First-principles data

At the r2SCAN+rVV10 with HSE06 band edges level, an orthorhombic GeSe(100)/monoclinic ZnWO4(010) heterostructure shows a valence band offset (GeSe relative to ZnWO4) of 3.10 eV and a conduction band offset (GeSe relative to ZnWO4) of 0.09 eV.

According to r2SCAN with HSE06 band edges, Sn on AlGaSb2(110) (remark: this method failed a lab check: a barrier's change between two contacts on one III–V crystal; this method failed a lab check: a barrier's change between two nitrides or other such compounds on Si or Ge) has a Schottky barrier height for electrons of 0.46 eV and a Schottky barrier height for holes of 0.39 eV.

According to r2SCAN meta-GGA, a largely disordered AlHf/a-ZrO2 gate stack, interfacial oxygen 7 nm⁻² (remark: a learned potential made the glass) has a Φ_m of the separated electrode of 4.109 eV.

At the r2SCAN meta-GGA level, a Mo3Ni/a-ZrO2 gate stack (remark: a learned potential made the glass; this method failed a lab check: effective work function on HfO₂) shows an effective workfunction Φ_eff of 4.075 eV.

At the r2SCAN+rVV10 level, Pnma ZrGe(010) on Pnma YAlO3(001) (remark: this method failed a lab check: work of separation) shows a work of separation of 2.01 J m-2.

According to r2SCAN meta-GGA, MoSi2(110) film on Si(001) substrate, Y on the Mo site at the interface (impurity sheet density 1.12×10¹⁴ cm⁻²) (remark: another sort of site lies lower; an idealized interface; this method failed its lab check) has an interstitial energy in the silicon interior with respect to the main interface site of 2.85 eV, an energy of the Si-site substitutional defect in the first atomic layer on the MoSi2 side, relative to the primary interface site of -1.45 eV, a relative total energy with the impurity replacing an interfacial Si atom, main interface site as zero of -1.37 eV, a site energy when replacing molybdenum in the second atomic layer of MoSi2, with the main interface site taken as zero of 0.00 eV and a ΔE (substituting for Mo in bulk MoSi2, relative to the main interface site) of 2.50 eV.

At the r2SCAN+rVV10 level, tetragonal Ni3P(101) on an orthorhombic Si2N2O(010) substrate (remark: this method failed a lab check: work of separation) shows a work of separation of 2.15 J m-2.

At the r2SCAN+rVV10 with HSE06 band edges level, a tetragonal CuAlSe2(101)/hexagonal InN(11-20) heterostructure shows a valence band offset (CuAlSe2 relative to InN) of 0.25 eV and a conduction band offset (CuAlSe2 relative to InN) of 1.87 eV.

At the r2SCAN meta-GGA level, a CuMo/a-Al2O3 gate stack (remark: a learned potential made the glass) shows a Φ_m of the separated electrode of 4.104 eV and a work of separation W_sep without relaxation of 1.508 J m-2.

At the r2SCAN+rVV10 level, cubic CoAl2O4(110) on a rhombohedral BaTiO3(11-20) substrate shows a work of separation of 2.85 J m-2, a minimum interfacial distance of 1.83 Å and a potential step due to the interface dipole of 1.35 eV.

At the r2SCAN with HSE06 band edges level, a crystalline Ta3AlN4/a-Al2O3 gate stack, interfacial oxygen 7 nm⁻² (remark: a learned potential made the glass; doubtful) shows a Schottky barrier height for holes of 3.467 eV.

According to r2SCAN+rVV10, Rh(111) on SrO-ended SrTiO3(001) (cubic perovskite structure) has an interfacial separation of 2.45 Å.

At the r2SCAN+rVV10 with HSE06 band edges level, trigonal IrGe4(10-10) on a wurtz-kesterite Ag2ZnSiS4(010) substrate (remark: this method failed a lab check: a barrier's change between two metals on one substrate) shows a Schottky barrier height for electrons of 0.79 eV and a Schottky barrier height for holes of 2.19 eV.

At the r2SCAN+rVV10 level, α-Pt2Si(101) on a cubic AlP(110) substrate (remark: this method failed a lab check: work of separation) shows a work of separation of 1.72 J m-2.

At the r2SCAN+rVV10 with HSE06 band edges level, hexagonal Cd(0001) on a ferroelectric orthorhombic ZrO2(210) substrate (remark: this method failed a lab check: a barrier's change between two metals on one substrate) shows a Schottky barrier height for electrons of 1.66 eV and a Schottky barrier height for holes of 3.84 eV.

According to r2SCAN with HSE06 band edges, V3Pt/CdSe(0001) (remark: this method failed its lab check) has a Schottky barrier height for electrons of -0.27 eV and a Schottky barrier height for holes of 1.69 eV.